DFT results

Compound & Space group & Theory & Temperature coefficient of resistance (TCR) at 300 K [% per K] & ρ(77 K) [μΩ-cm] & 8 nm wire resistivity at 300 K along the best of three axes [μΩ-cm] & Current-weighted MFP at 300 K [nm] & Drude momentum relaxation time at 300 K [fs] & κe (Wiedemann–Franz, 300 K) [W/m-K] \\
\hline
GaY4Ge3 & Pmm2 & r2SCAN & 0.36 & 5.1 & 22 & 6.4 & 12 & 22 \\
YNiGe2 & Cmcm & r2SCAN & 0.36 & 4.4 & 37 & 6.1 & 8.8 & 28 \\